rev-vdW-DF2 run on clean Ru(0001), band of the symmetric Ru-Si stretch of SiH bonded to three Ru (one mode per cell) at the reacting site before the step SiH3* → SiH2* + H* (earlier: SiH4 dissociates at its bond to H), A_cell = 1.0 nm² (remark: other bonds also changed, which the equation doesn't show) finished: mean length of the stretching bonds = 2.366 Å